Computed values

We ran HSE06 on the W interstitial in cristobalite-like germanium diselenide (I-42d) and found that its shortest W–Se separation, defect charge -3 is 2.45 Å and its shortest W–Se separation, defect charge -4 is 2.43 Å.